{"compound": "half-Heusler TiIrSb", "space_group": "F-43m", "method": "DFT-PBEsol", "lowest optical phonon frequency at Γ (imaginary shown as negative) [1/cm]": 194.7, "orientationally averaged electronic relative permittivity εr,∞": 17.86, "directionally averaged lattice thermal conductivity κL at 300 K [W/m-K]": 21.82, "isotopically pure lattice thermal conductivity κ_pure at 300 K, averaged over x, y and z [W/m-K]": 22.20, "static refractive index n(0) averaged over directions": 4.226, "linear birefringence (e-ray index minus o-ray index)": 0.000}
{"compound": "B₄NP₃", "space_group": "#156", "method": "MACE-MPA-0 (machine-learned potential)", "lowest optical phonon frequency at Γ (imaginary shown as negative) [1/cm]": 145.9}
{"compound": "MgGeN₂", "space_group": "#122", "system": "at p = 6 GPa", "method": "DFT-r2SCAN", "lowest optical phonon frequency at Γ (imaginary shown as negative) [1/cm]": 261.2, "directionally averaged lattice thermal conductivity κL at 300 K [W/m-K]": 74.66, "κ_lat ⊥ c at 300 K [W/m-K]": 73.05, "lattice contribution to the c-axis thermal conductivity at 300 K [W/m-K]": 77.89, "isotopically pure lattice thermal conductivity κ_pure at 300 K, averaged over x, y and z [W/m-K]": 84.33}
{"compound": "Ca3GeO5", "space_group": "P-43m", "system": "on the lattice of Sr3GeO5", "method": "BLYP", "lowest optical phonon frequency at Γ (imaginary shown as negative) [1/cm]": -117.1, "orientationally averaged electronic relative permittivity εr,∞": 3.496, "static refractive index n(0) averaged over directions": 1.870, "linear birefringence (e-ray index minus o-ray index)": 0.000}
{"compound": "Ta₂VMo", "space_group": "#225", "method": "BEEF-vdW", "lowest optical phonon frequency at Γ (imaginary shown as negative) [1/cm]": 146.7}
{"compound": "AgZnAsSe₄", "space_group": "#82", "method": "DFT-PBEsol", "lowest optical phonon frequency at Γ (imaginary shown as negative) [1/cm]": 48.12}
{"compound": "Cu₅InF₈", "space_group": "#82", "method": "DFT-r2SCAN", "lowest optical phonon frequency at Γ (imaginary shown as negative) [1/cm]": -75.22}
{"compound": "Nb6AlBi", "space_group": "Pm-3", "method": "DFT-PBEsol", "lowest optical phonon frequency at Γ (imaginary shown as negative) [1/cm]": 95.91}
{"compound": "CuAlCOCl₄", "space_group": "#2", "system": "+0.5% [100] uniaxial strain", "method": "r2SCAN+D3(BJ)", "lowest optical phonon frequency at Γ (imaginary shown as negative) [1/cm]": 31.45}
{"compound": "Sn₂P₂Te₅", "space_group": "#164", "system": "with the lattice vectors of Ge₂P₂Te₅", "method": "BEEF-vdW", "lowest optical phonon frequency at Γ (imaginary shown as negative) [1/cm]": -74.94}
{"compound": "GeClF", "space_group": "Pnma", "method": "rVV10", "lowest optical phonon frequency at Γ (imaginary shown as negative) [1/cm]": -128.7}
{"compound": "In₂AsN", "space_group": "#123", "system": "at p = 2 GPa", "method": "PET-OMat-S (machine-learned potential)", "lowest optical phonon frequency at Γ (imaginary shown as negative) [1/cm]": -184.1}
{"compound": "Zr₆CuSn", "space_group": "#200", "method": "DFT-PBEsol", "lowest optical phonon frequency at Γ (imaginary shown as negative) [1/cm]": 106.1, "EPC constant λ": 0.254, "electronic mean free path at T = 300 K [nm]": 6.675}
{"compound": "ω-Nb", "space_group": "P6/mmm", "method": "DFT-HSE06", "lowest optical phonon frequency at Γ (imaginary shown as negative) [1/cm]": -163.9}
{"compound": "Ga₂In₂AsSb₃", "space_group": "#160", "method": "MACE-MPA-0 (machine-learned potential)", "lowest optical phonon frequency at Γ (imaginary shown as negative) [1/cm]": 31.61}
{"compound": "BaO3", "space_group": "Aea2", "method": "DFT-PBEsol", "lowest optical phonon frequency at Γ (imaginary shown as negative) [1/cm]": 50.45, "orientationally averaged electronic relative permittivity εr,∞": 3.263, "directionally averaged lattice thermal conductivity κL at 300 K [W/m-K]": 2.270, "isotopically pure lattice thermal conductivity κ_pure at 300 K, averaged over x, y and z [W/m-K]": 2.272, "static refractive index n(0) averaged over directions": 1.806}